Within r2SCAN+rVV10, F₁₂Hg₄NOSb₂ (space group F4̄3m) is found to have a modulus of elasticity in shear of 25 GPa and a Young modulus of 67 GPa. GaO₆Sc₃ (112̄3) (space group R3̄) was studied in r²SCAN, where its γ_surf equals 1.45 J/m2. Within r2SCAN+DMFT at 600 K with a fixed double counting, Co₂FeSi₆ (space group P3̄m1) (double counting: fixed, kelvin: 600, wavelength: 555) is found to have an Eg from paramagnetic DMFT optics of 0.0 eV, a 555 nm optical reflectivity within DMFT of 32 % and a light transmittance τv (metal film, thickness 10 nm, DMFT) of 54 %. AsBeP (space group P4₁2₁2) was studied in HSE, where its calculated bandgap equals 2.01 eV. Within r²SCAN, In6MoO12 (space group R3) is found to have a lattice thermal conductivity along the a axis at 300 K from the Boltzmann transport equation with r2SCAN of 3.23 W m⁻¹ K⁻¹, a lattice contribution to the thermal conductivity along b at 300 K (Boltzmann transport, r2SCAN meta-GGA) of 3.23 W m⁻¹ K⁻¹, a phonon thermal conductivity along the c axis at 300 K from r2SCAN Boltzmann transport calculations of 3.44 W m⁻¹ K⁻¹, a phonon MFP at 50% of cumulative κL at 300 K from the Boltzmann transport equation with r2SCAN of 49.2 nm, an average lattice thermal conductivity κL at 300 K without isotope scattering (Boltzmann transport equation, r2SCAN) of 3.31 W m⁻¹ K⁻¹ and a four-phonon scattering fraction for heat-carrying modes at 300 K from the Boltzmann transport equation with r2SCAN of 13.0 %. GeOSi₆SnY (space group R3̄m) was studied in r²SCAN, where its crystal density equals 3.74 g/cm3, its energy relative to the most stable decomposition products equals 69 meV atom⁻¹, its atomization energy per atom equals 4.86 eV/atom and its DOS at the Fermi level equals 0.05 per eV per atom. HgS₃Zn₂ (space group Fdd2) was studied in strained cells' levels (r2SCAN, without spin-orbit coupling), where its electron deformation potential equals 5.3 eV. Within HSE06+D3, MgO₃Zn₂ (space group Cmc2₁) (remark: with a line 88% as strong at 451 cm⁻¹) is found to have a HSE06 frequency of the most intense IR mode of 416 cm-1. Within r²SCAN, MgNaScSe₂Te (space group Imm2) is found to have a total magnetic moment per atom of 0.00 Bohr magnetons per atom. Be₁₃Cu₂Te₁₄ (space group Pm) (temperature: 300) was studied in r²SCAN, where its κL along the highest-κ direction at 300 K (r2SCAN, BTE) equals 10.89 W m⁻¹ K⁻¹, its average lattice thermal conductivity κL at 300 K without isotope scattering (Boltzmann transport equation, r2SCAN) equals 9.65 W m⁻¹ K⁻¹, its four-phonon scattering fraction for heat-carrying modes at 300 K from the Boltzmann transport equation with r2SCAN equals 14.0 %, its phonon MFP at 50% of cumulative κL at 300 K from the Boltzmann transport equation with r2SCAN equals 44.5 nm, its lattice thermal conductivity along the a axis at 300 K from the Boltzmann transport equation with r2SCAN equals 10.89 W m⁻¹ K⁻¹ and its lattice contribution to the thermal conductivity along b at 300 K (Boltzmann transport, r2SCAN meta-GGA) equals 10.38 W m⁻¹ K⁻¹. Within r2SCAN with independent particles and HSE06's gap, at 589 nm, O₂SnZn (space group Pca2₁) is found to have a refractive-index anisotropy Δn at 589 nm (when below the direct energy gap) of 0.028 and a n at 589 nm (for ħω < direct Eg) of 2.25. Ge3SbO8 (space group Immm) was studied in r²SCAN, where its rms Fermi velocity equals 5.31 10⁵ m/s, its plasma frequency ωp along a equals 3.48 eV, its plasma energy along the b direction equals 2.33 eV and its unscreened plasma frequency along c equals 3.05 eV. Within r²SCAN, MgAl4 (space group I4/mmm) is found to have a total magnetic moment per atom of 0.00 Bohr magnetons per atom. Within r²SCAN, Gd₂O₄Sr (space group Pnma) is found to have a modulus of elasticity in shear of 61 GPa and a Young modulus of 153 GPa. zinc titanium nitride (ZnTiN₂) (space group Pna2₁) was studied in HSE, where its calculated bandgap equals 3.54 eV. Within r2SCAN+rVV10, BaCaCd₂P₄Sn₂ (space group R3m) (temperature: 300) is found to have a phonon thermal conductivity along the c axis at 300 K from r2SCAN Boltzmann transport calculations of 1.74 W m⁻¹ K⁻¹.